DFT results

* Hg2STe (R3m): DFT (PBEsol) density of states within about 0.4 eV of the Fermi level 0.106 states/eV per atom
* HfSTe (P-6m2), antimony substitutional on sulfur (SbS), 1 in 8: DFT-LDA density of states within about 0.4 eV of the Fermi level 0.483 states/eV per atom
* Bi2CuLiO6 (R32): WC density of states within about 0.4 eV of the Fermi level 0.335 states/eV per atom, energy of mixing from LiBiO3 and CuBiO3 in the R-3c structure -4.368 meV/atom
* IrTiO4 (Cmmm): DFT-LDA density of states within about 0.4 eV of the Fermi level 0.362 states/eV per atom